Crystal	Symmetry	Theory	Remark	Energy of mixing ΔE_mix (reference states: NbNi4Al and TaNi4Al, both in space group F-43m) [meV/atom]
Ta3NbNi16Al4	P-43m	PET-OMat-S (machine-learned potential)	doubtful: the cell and its end members may not have kept one structure	-0.187